DFT results

theta-Al₂O₃ (C2/m), Hᵢ-Mg_Al, charge +1, spin 1/2, on the Al site with 6 O at a mean 1.93 Å, about C1 symmetry, nucleus: H with 1 O at 0.98 Å, part of the defect, 3.67 Å from the atom with the most spin by DD-PBE0 on HSE06 geometries (remark: HSE06, which gave the structure, may spread the hole too far) → isotropic ¹H hyperfine coupling a -0.02 MHz, axial ¹H hyperfine coupling b (A∥ = a + 2b) 1.35 MHz, net spin on the atom (in its Voronoi cell) 0.000 electrons
tetragonal rutile SnO₂, Zn_Sn-Ta_Sn, charge 0, spin 1/2, about Cs symmetry, nucleus: Sn with 6 O at 2.03 to 2.09 Å, 4.82 Å from the atom with the most spin, mean of 2 alike by DD-PBE0 on HSE06 geometries → net spin on the atom (in its Voronoi cell) 0.000 electrons
amorphous-phase HfAl₂O₅, one Ne atom by rev-vdW-DF2 on r2SCAN+rVV10 geometries (remark: not checked against measurements; a learned potential made the glass) → solution energy at the lowest site (from the free gas, negative if bound, median over 5 cells) 0.70 eV
amorphous indium zinc oxide with an atomic In:Zn ratio of 2:1, Zn atom (neighbours O at 1.89, 1.89, 1.91 and 2.47 Å; nearest metal Zn at 3.02 Å), defect-free, quenched sample 3 by HSE06 ΔSCF on r2SCAN geometries (remark: not checked against measurements; a learned potential made the glass) → core-level Zn 2p binding-energy shift (relative to its element's mean in the defect-free film) 0.54 eV
InAl3As4 (P-43m), W on Al's site, an ordered alloy, in the growth that favours it most, with chemical potentials relative to the elements of 0 eV for W and -1.09 eV for Al by r2SCAN with HSE06 band edges (remark: the defect may not keep this charge in a larger cell; not checked against measurements) → formation energy with Fermi level at valence band top (charge +3) 2.01 eV
near-interface As_Ga in the Al₂O₃/As-terminated In₀.₅Ga₀.₅As(001) system, 2.3 Å into the In0.5Ga0.5As from interface 1, the upper As-terminated (001) face of In0.5Ga0.5As against Al2O3 by r²SCAN (remark: one site in one model; the same calculation in HSE06 missed its lab check) → transition level above valence band of In0.5Ga0.5As (+1/0) 0.02 eV
a bilayer of GaSe-type Ga2SeTe (Te-Ga-Ga-Se from the bottom) on ZrSe2 sliding from AbC AccA to AbC BaaB stacking, sites lettered from the bottom, anions in capitals, strained to a common lattice by r2SCAN+rVV10 (remark: not checked against measurements; rough, as the gap is nearly or fully closed) → change in the electrostatic potential step (vacuum above minus below) -75.3 mV, switchable 2D polarization (half the magnitude of the change in the vertical dipole per area) 0.333 pC/m, interlayer binding energy (in AbC AccA stacking) 16.84 meV/Å², sliding barrier (out of AbC AccA stacking) 25.76 meV per unit cell, sliding barrier per area (out of AbC AccA stacking) 2.002 meV/Å², sliding barrier (out of AbC BaaB stacking) 5.27 meV per unit cell
amorphous gallium zinc oxide with an atomic Ga:Zn ratio of 1:5, O atom (bonded to 4 Zn; 3.58 Å from the defect) at interstitial H (charge -1; as a hydroxyl; nearest metals Zn at 2.4 Å, Zn at 2.5 Å, Zn at 2.5 Å, Zn at 2.8 Å and Zn at 3.1 Å) by r²SCAN (remark: not checked against measurements; a learned potential made the glass; it may ionize in a larger cell; metals trap two of the electrons, and in HSE06 such forms are almost never as stable as charge +1; without the cell's charged background, about 0.2 eV higher per unit of positive charge; with the core hole its sign may differ) → initial-state O 1s binding-energy shift (relative to its element's mean in the defect-free film) -0.40 eV, initial-state O 1s binding-energy shift (relative to the same atom without the defect) 0.17 eV